At the DFT-HSE06 level, a complex of nitrogen at the oxygen position and interstitial copper in monoclinic hafnia (remark: the host may rearrange around N_O–Cu_i(+6); N_O–Cu_i(+6) may not be converged; the host may rearrange around N_O(+6); N_O(+6) may not be converged) shows a binding energy of the complex for Fermi level at the host's own trapped hole's level (energy cost of separating the pair) of -2.55 eV.
According to DFT-HSE06, a calcium antisite on the lithium site in Li₄Ca(BO₃)₂ (Pnnm) (Wyckoff site 4g, x = 0.17, y = 0.45, z = 0) has a donor level (0/+1) above E_v of 5.76 eV, a donor level (0/+1) below E_c of 0.93 eV, an acceptor level (−1/0) above E_v of 5.78 eV and an acceptor level (−1/0) below E_c of 0.90 eV.
According to r²SCAN+rVV10, CrTaS₄ (P2/m) has a size of the spin moment per chromium atom with spin-orbit interaction included of 2.63 μ_B.
According to DFT-r2SCAN, a randomly mixed alloy of YMo₀.₂₅Mn₀.₇₅B₄ (Pbam) has a site-averaged size of the atomic-sphere spin moment on manganese of 2.20 μ_B.
At the r²SCAN+U level, the (10-1) surface of Co2P3O10 (P-1) (ending in O over O, P, O and Co, from the bulk band edges) shows a CBM depth below vacuum of 7.4 eV.
According to r²SCAN with HSE06 band edges, a missing iron atom in dzharkenite (iron diselenide) (remark: further charges may be stable) has a number of unpaired electrons (q = +4) of 2, a number of unpaired electrons (q = +3) of 1, a number of unpaired electrons (q = +2) of 4, a number of unpaired electrons (q = +1) of 3, a number of unpaired electrons (q = 0) of 2 and a number of unpaired electrons (q = -1) of 1.
At the DFT-HSE06 level, nitrogen at the oxygen position in rhombohedral perovskite LAO (remark: further charges may be stable) shows a 300 K emission peak width (FWHM) for capture of a CBM electron by the 0 charge state of 0.66 eV.
According to r²SCAN with HSE06 band edges, interstitial nitrogen in Ti₃O₃N₂ (Cmcm) (remark: further charges may be stable) has a zero-phonon line for hole capture in charge state -1 of 1.46 eV, a relaxation energy E_rel (hole capture, initial charge -1) of 0.75 eV, an average vibrational quantum for hole capture by a center of charge -1 of 67 meV, a HR factor S, lower limit (h⁺ capture, charge state -1) of 11.1, a classical barrier for nonradiative hole capture in charge state -1 of 0.17 eV and an emission maximum assuming radiative hole capture by a center of charge -1 of 0.71 eV.
At the DFT-HSE06 level, the (101) face of Sr₄As₂O (I4/mmm) (half a layer of SrO termination above Sr, from the bulk band edges) shows an ionization potential of 2.7 eV.
At the r²SCAN+rVV10 level, MnTc2O8 (C2/m) shows a formation energy per atom of -1.6 eV/atom.
At the DFT-r2SCAN level, the (10-11) surface of CdGaAsS (R3m) (ending in Cd over As and, on the other side, ending in S over Ga) shows a γ_avg of 0.81 J m⁻² and a mean tensile surface stress τ (in-plane average) of 0.2 N/m.
At the DFT-HSE06 level, bromine interstitial migration in zincblende gallium phosphide (-1 charge state) (remark: The lowest form's or the saddle's largest moves, in the smaller cell and then in HSE06, add up to over 0.8 Å, so HSE06's value is less sure; In earlier runs, with structures that HSE06 relaxed itself, its barrier was 1.02 eV, so r2SCAN's may not suit this or the later methods; not checked against measurements) shows an activation energy for 3D migration of 1.17 eV.